Computed values

formula	space group	theory	mean atomic volume [Å³/atom]
Hf1 Sb2 Sr1	No. 160	r²SCAN+rVV10	30.0
Al1 Ca3 Cu2 Ni6	No. 166	DFT-r2SCAN	14.9